Task: estimate the r2SCAN+rVV10 result for the (0001) surface plane of Rh3TlPbSe2 (#166).
Answer: surface energy 0.8 J m⁻²

Task: estimate the the study of adsorption in BEEF-vdW (on RPBE's structures) result for the (102) surface plane of T2-phase Ta5GeB2 (slab: large).
Answer: BEEF-vdW error estimate for E_ads(H) 0.06 eV

Task: estimate the r2SCAN meta-GGA result for CsLu2Cu3Se5 (Cmcm).
Answer: E_f -1.3 eV per atom

Q: What does r2SCAN meta-GGA give for Ag2CdGeS4 (Pmn21)?
A: The K0 is 59 GPa.

Q: What does r2SCAN meta-GGA give for LiNbO3-type LiUO3?
A: The largest atomic magnetic moment is 0.92 μB, the saturation magnetization is 0.00 T and the FM stabilisation energy against the most favourable competing order is -7 meV per magnetic atom.

Q: What does HSEsol give for CsK15Bi8Cl40 (#1)?
A: The calculated electronic band gap is 4.4 eV.

Task: estimate the r2SCAN+rVV10 result for BaZnS2 (#62).
Answer: elastic shear modulus 28 GPa and Young's modulus 72 GPa

Task: estimate the HSE06 hybrid DFT result for Sr2MgTeO6 (#12).
Answer: calculated electronic band gap 4.7 eV

Task: estimate the r2SCAN meta-GGA result for Br in an interstitial position in MgCdO2 (#166).
Answer: change in the cell's net magnetic moment due to a single bromine interstitial 1 μB

Task: estimate the r2SCAN meta-GGA result for C6H8N4 (#33).
Answer: crystal elongation from the Wulff construction 1.837 and Wulff area fraction of the main facet family 32 %

Task: estimate the r2SCAN meta-GGA result for MnNi5 (#65).
Answer: E_f -0.1 eV per atom

Task: estimate the TASK result for famatinite Ga3AlAs4.
Answer: calculated TASK band gap indirectness (E_dir − Eg) 0.04 eV

Q: What does r2SCAN meta-GGA give for Zr5Pb3As (#193)?
A: The K0 is 109 GPa.

Task: estimate the HSEsol result for Pb7BeSn8Te16 (Cm).
Answer: calculated electronic band gap 0.2 eV

Task: estimate the r2SCAN meta-GGA result for Ca7In3O2 (#65).
Answer: K0 50 GPa

Task: estimate the r2SCAN meta-GGA result for Rh10GeAs4 (R-3m).
Answer: elastic shear modulus 73 GPa and Young's modulus 196 GPa

Task: estimate the r2SCAN meta-GGA result for SrHgSiSe4 (Ama2).
Answer: theoretical density 5.38 g cm⁻³, E_compound − E_competing phases -13 meV/atom and cohesion energy 3.44 eV per atom

Task: estimate the r2SCAN meta-GGA result for Y15CrAu16 (#225).
Answer: atomic volume 23 A^3/atom

Task: estimate the r2SCAN meta-GGA result for the (010) surface plane of CdZn2O3 (#36) (on: cation) (remark: with the H2O split).
Answer: energy of adsorption of H2O at a metal or metalloid ion site -1.36 eV and adsorption energy difference (H2O minus NH3) at a metal or metalloid cation site -0.08 eV

Q: What does r2SCAN meta-GGA give for PbTi2SnO6 (#38)?
A: The theoretical density is 6.40 g cm⁻³ and the cohesion energy is 5.76 eV per atom.

Task: estimate the evGW0 from r2SCAN result for BaSc2S4 (Pnma).
Answer: Eg^dir (evGW₀) 3.04 eV

Task: estimate the r2SCAN+rVV10 result for the (010) surface plane of monazite-type SrSeO4 (remark: about 0.4 eV more on a face of like energy).
Answer: depth of the conduction band minimum below the vacuum level in semilocal DFT 3.13 eV and VBM depth below vacuum (semi-local functional) 7.73 eV

Task: estimate the r2SCAN+rVV10 result for the (101) surface of BaBiBS4 (C2/m).
Answer: surface energy 0.4 J m⁻²

Task: estimate the r2SCAN+rVV10 result for Sr3Ga2N4 (#52).
Answer: atomic volume 16 A^3/atom